Simulation summary

Task: estimate the transition-state theory on r2SCAN+rVV10 result for the reaction HfCp(NMe2)3 → C11H22HfN3* + H* (by C-H scission; HfCp(NMe2)3 = (cyclopentadienyl)tris(dimethylamido)hafnium) at a full inhibitor layer of HCOOH (bound by HCOOH → CHO2* + ½ H2; 7.6 per nm²) on bare Ru(0001) (1.57 nm² cell, gas at 10 Pa) (remark: not checked against measurements; a product has no bond to the surface, and might desorb; an unconfirmed saddle; the inhibitors move aside, over an unknown barrier; with estimated vibrations).
Answer: log10(k_−1/s⁻¹) for the reverse step at 250 °C 12.9

Q: What does transition-state theory on r2SCAN+rVV10 give for the reaction [C5H7O2]* + TiCl4 → Cl* + [C5H7O2]TiCl3* at a full inhibitor layer of acetylacetone (enol) (bound by Hacac → C5H7O2* + ½ H2; 3.4 per nm²) on clean TiN(100) (surface cell area 1.78 nm², p = 10 Pa) (remark: not checked against measurements; from a constrained structure, not a true saddle; in the adsorbed product the ligand only bridges to the surface; other bonds change too; the top may be a constrained point on the way into the layer; with estimated vibrations)?
A: The log10(k_−1/s⁻¹) for the reverse step at 250 °C is -0.6.

Task: estimate the transition-state theory on HSE06-D3(BJ)//r2SCAN+rVV10 result for the reaction Ru(C6H6)(chd·H)* + H2 → Ru(chd·H)(H2)* + C6H6 (with further changes of bonds) on methylated amorphous SiO2 (a model of SiOCH), with 2.8 Si-CH3 and 1.4 OH per nm², carrying the product of O-H* + Ru(C6H6)(chd) → O-Ru(C6H6)(chd·H)* (surface cell area 1.45 nm², p = 10 Pa) (remark: not checked against measurements; a lower path may exist; one patch of a glass that a learned potential made; other bonds change too; the slab may have a lower form).
Answer: log10(k_−1/s⁻¹) for the reverse step at 250 °C 8.9

Q: What does transition-state theory on optB88-vdW//r2SCAN+rVV10 give for the reaction MoF6 → MoF5* + F* at a full inhibitor layer of aniline (bound by aniline → C6H6N* + ½ H2; 2.0 per nm²), less one molecule per cell, on bare W(110) (1.48 nm² cell, gas at 10 Pa) (remark: not checked against measurements; from a constrained structure, not a true saddle; other bonds change too; with estimated vibrations)?
A: The log10(k_−1/s⁻¹) for the reverse step at 400 °C is 4.8 and the decadic logarithm of the reaction probability per incident molecule at 400 °C is 0.0.

Q: What does transition-state theory on optB88-vdW//r2SCAN+rVV10 give for the reaction HfI4 → HfI3* + I* at a full inhibitor layer of ethanol (bound by EtOH → C2H5O* + ½ H2; 4.7 per nm²) on clean Cu(111) (surface cell area 1.48 nm², p = 10 Pa) (remark: not checked against measurements; a product has no bond to the surface, and might desorb; from a constrained structure, not a true saddle; includes a rearrangement of the surface; the inhibitors move aside, over an unknown barrier; with estimated vibrations)?
A: The log10(k_−1/s⁻¹) for the reverse step at 250 °C is 3.0.

Task: estimate the transition-state theory on optB88-vdW//r2SCAN+rVV10 result for the reaction O-H* + HfI4 → O-HfI3* + HI at a full inhibitor layer of bis(dimethylamino)dimethylsilane (bound by SiMe2(NMe2)2 + H* → SiC4H12N* + C2H7N; 1.7 per nm²) on amorphous HfO<sub>2</sub> surface bearing 6.7 OH groups per nm² (surface cell area 1.19 nm², p = 10 Pa) (remark: not checked against measurements; an unconfirmed saddle; one patch of a glass that a learned potential made; other bonds change too; with estimated vibrations).
Answer: log10(k_−1/s⁻¹) for the reverse step at 250 °C -4.8 and decadic logarithm of the reaction probability per incident molecule at 250 °C 0.0

Task: estimate the transition-state theory on HSE06-D3(BJ)//r2SCAN+rVV10 result for the reaction N-H* + SiCl4 → N-SiCl3* + HCl on a-Si<sub>3</sub>N<sub>4</sub> with 4.3 NH<sub>2</sub>/nm² and 4.3 NH/nm² (surface cell area 1.16 nm², p = 10 Pa) (remark: r2SCAN+rVV10 missed its lab check on sticking probabilities; its edge-sharing tetrahedra may be unusually reactive; one patch of a glass that a learned potential made; the adsorbed by-product has given its proton to another atom; the slab has a lower form).
Answer: log10(k_−1/s⁻¹) for the reverse step at 250 °C -1.9

Q: What does transition-state theory on r2SCAN+rVV10 give for the reaction C4H10O3P* + H2O → BuPO3H2 + OH* at a full inhibitor layer of butylphosphonic acid (bound by BuPO3H2 → PC4H10O3* + ½ H2; 5.9 per nm²) on clean Mo(110) (surface cell area 1.54 nm², p = 10 Pa) (remark: this method missed its lab check on layers' densities and losses; a higher saddle may lie on the way)?
A: The log10(k_−1/s⁻¹) for the reverse step at 250 °C is 12.5 and the decadic logarithm of the reaction probability per incident molecule at 250 °C is -9.9.